Calculated properties

Within ωB97M-V/SMD//B3LYP-D4 with no outer waters, Zr(H3SiO4)2(OH)3(H2O)⁻ (aq) (distorted octahedral, singlet, ligand bound by 2 O, protonated at O ×6; ligand, in any protonation state: silicate) is found to have a q_IAO(Zr) of 1.70 e, a mean q_IAO per H3SiO4 ligand of -0.69 e, a mean IAO fragment charge per hydroxido ligand of -0.48 e, an IAO fragment charge of coordinated H2O of 0.11 e and a q_IAO(most positive H) of 0.427 e.